First-principles data

According to LAK on r2SCAN geometries, an O atom (bonded to 1 Ga and 3 Zn; 2.98 Å from the defect) at an O vacancy holding one H (charge +1; as H on metal; the missing O was bonded to 2 Ga and 1 Zn; nearest metals Ga at 1.7 Å, Zn at 2.9 Å, Ga at 3.0 Å, Zn at 3.4 Å and Zn at 3.4 Å) in amorphous gallium zinc oxide with an atomic Ga:Zn ratio of 1:2 (remark: such values missed their lab check; a learned potential made the glass; the sign means little, as η is near 1) has a C_Q (e²qQ/h) of ¹⁷O of -3.23 MHz.
According to HSE06 on r2SCAN geometries, an O atom (bonded to 2 In and 2 Zn; 2.31 Å from the defect) at an O vacancy (charge +2; the missing O was bonded to 3 In and 1 Zn; nearest metals Zn at 2.3 Å, In at 2.3 Å, In at 2.4 Å, In at 2.7 Å and Zn at 3.1 Å) in amorphous InGaZnO_x (In/Ga/Zn molar ratio 10/1/1) (remark: such values missed their lab check; a learned potential made the glass) has a C_Q (e²qQ/h) of ¹⁷O of 1.24 MHz.
At the HSE06 on r2SCAN geometries level, an O atom (bonded to 3 In and 1 Zn; 3.55 Å from the defect) at interstitial H (charge -1; as a hydroxyl; nearest metals In at 2.4 Å, In at 2.5 Å, Ga at 2.9 Å, Ga at 2.9 Å and In at 3.1 Å) in amorphous InGaZnO_x (In/Ga/Zn molar ratio 4/2/3) (remark: such values missed their lab check; a learned potential made the glass; it may ionize in a larger cell; metals trap two of the electrons, and in HSE06 such forms are almost never as stable as charge +1; includes a lasting rearrangement of the glass) shows a C_Q (e²qQ/h) of ¹⁷O of -2.65 MHz.
According to HSE06 on r2SCAN geometries, an O atom (bonded to 1 In and 3 Zn; 2.21 Å from the defect) at interstitial H (charge +1; as a hydroxyl; nearest metals Zn at 2.4 Å, Zn at 2.6 Å, Zn at 2.6 Å, In at 2.7 Å and Zn at 2.8 Å) in amorphous indium zinc oxide with an atomic In:Zn ratio of 1:2 (remark: such values missed their lab check; a learned potential made the glass) has a C_Q (e²qQ/h) of ¹⁷O of 2.67 MHz.
According to HSE06 on r2SCAN geometries, an O atom (bonded to 1 In and 2 Ga; 3.57 Å from the defect) at an O vacancy holding two H (charge +2; as one H on metal and a hydroxyl; the missing O was bonded to 2 In and 1 Ga; nearest metals Ga at 1.8 Å, In at 2.1 Å, In at 3.0 Å, Ga at 3.7 Å and Ga at 3.7 Å) in amorphous InGaZnO4 (remark: such values missed their lab check; a learned potential made the glass; the sign means little, as η is near 1) has a C_Q (e²qQ/h) of ¹⁷O of 3.64 MHz.
At the DFT (r2SCAN) level, an O atom (bonded to 2 Ga and 2 Zn; 3.20 Å from the defect) at an O vacancy holding one H (charge +1; as H on metal; the missing O was bonded to 3 Ga and 1 Zn; nearest metals Ga at 1.8 Å, Ga at 2.2 Å, Ga at 2.3 Å, Zn at 2.3 Å and Ga at 2.9 Å) in amorphous InGaZnO_x (In/Ga/Zn molar ratio 1/3/2) (remark: such values missed their lab check; a learned potential made the glass) shows a C_Q (e²qQ/h) of ¹⁷O of -2.00 MHz and an electric field gradient asymmetry parameter of 0.47.
According to DFT (r2SCAN), an O atom (bonded to 2 In and 1 Ga; 3.24 Å from the defect) at an O vacancy holding one H (charge -1; as H on metal; the missing O was bonded to 2 In and 1 Ga; nearest metals In at 2.0 Å, In at 2.3 Å, Ga at 2.4 Å, Ga at 3.0 Å and Zn at 3.5 Å) in amorphous InGaZnO_x (In/Ga/Zn molar ratio 3/1/2) (remark: such values missed their lab check; a learned potential made the glass; metals trap two of the electrons, and in HSE06 such forms are almost never as stable as charge +1) has a C_Q (e²qQ/h) of ¹⁷O of 6.47 MHz and an electric field gradient asymmetry parameter of 0.23.
According to DFT (r2SCAN), an O atom (bonded to 2 In and 1 Zn at 1.92 to 2.04 Å) in amorphous In-Ga-Zn oxide (In:Ga:Zn = 4:1:1) (defect-free, quenched sample 2) (remark: such values missed their lab check; a learned potential made the glass) has a C_Q (e²qQ/h) of ¹⁷O of 4.87 MHz and an electric field gradient asymmetry parameter of 0.33.
At the HSE06 on r2SCAN geometries level, an O atom (bonded to 4 In and 1 Ga; 3.06 Å from the defect) at interstitial H (charge -1; as H on metal; nearest metals Zn at 1.6 Å, In at 2.1 Å, Ga at 2.7 Å, In at 2.8 Å and In at 3.3 Å) in amorphous InGaZnO_x (In/Ga/Zn molar ratio 2/2/1) (remark: such values missed their lab check; a learned potential made the glass; usually not the lowest form at this charge; includes a lasting rearrangement of the glass) shows a C_Q (e²qQ/h) of ¹⁷O of 2.26 MHz.
According to LAK on r2SCAN geometries, an O atom (bonded to 2 In and 2 Ga; 3.64 Å from the defect) at interstitial H (charge -1; as H on metal; nearest metals In at 1.8 Å, In at 2.0 Å, Ga at 2.8 Å, In at 3.0 Å and Ga at 3.1 Å) in amorphous indium gallium oxide with an atomic In:Ga ratio of 3:1 (remark: such values missed their lab check; a learned potential made the glass; usually not the lowest form at this charge) has a C_Q (e²qQ/h) of ¹⁷O of -1.74 MHz.
At the r2SCAN with semicore states level, an O atom (bonded to 4 In at 2.16 to 2.27 Å) in amorphous In-Ga oxide (In:Ga = 2:1) (defect-free, quenched sample 1) (remark: such values missed their lab check; a learned potential made the glass) shows a C_Q (e²qQ/h) of ¹⁷O of 3.11 MHz.
According to HSE06 on r2SCAN geometries, an O atom (bonded to 2 Ga and 1 Zn at 1.81 to 1.97 Å) in amorphous In-Ga-Zn oxide (In:Ga:Zn = 1:3:6) (defect-free, quenched sample 1) (remark: such values missed their lab check; a learned potential made the glass) has a C_Q (e²qQ/h) of ¹⁷O of 6.01 MHz.
At the HSE06 on r2SCAN geometries level, an O atom (bonded to 3 Ga; 3.13 Å from the defect) at interstitial H (charge -1; as H on metal; nearest metals Zn at 1.7 Å, In at 1.9 Å, Zn at 2.3 Å, Zn at 2.9 Å and Ga at 3.1 Å) in amorphous InGaZnO_x (In/Ga/Zn molar ratio 1/1/2) (remark: such values missed their lab check; a learned potential made the glass; usually not the lowest form at this charge; includes a lasting rearrangement of the glass) shows a C_Q (e²qQ/h) of ¹⁷O of 5.71 MHz.
At the DFT (r2SCAN) level, an O atom (bonded to 3 Ga at 1.81 to 2.31 Å) in amorphous indium gallium oxide with an atomic In:Ga ratio of 1:5 (quenched structure 2, no defects) (remark: such values missed their lab check; a learned potential made the glass; the sign means little, as η is near 1) shows a C_Q (e²qQ/h) of ¹⁷O of -4.98 MHz and an electric field gradient asymmetry parameter of 0.90.
At the r2SCAN with semicore states level, an O atom (bonded to 3 In and 1 Zn at 2.03 to 2.36 Å) in amorphous indium zinc oxide with an atomic In:Zn ratio of 5:1 (quenched structure 1, no defects) (remark: such values missed their lab check; a learned potential made the glass) shows a C_Q (e²qQ/h) of ¹⁷O of 2.14 MHz.
At the LAK on r2SCAN geometries level, an O atom (bonded to 3 Ga at 1.83 to 1.93 Å) (the higher in coupling of 2 such) in amorphous form of Ga2O3 (quenched structure 2, no defects) (remark: such values missed their lab check; a learned potential made the glass) shows a C_Q (e²qQ/h) of ¹⁷O of 6.07 MHz.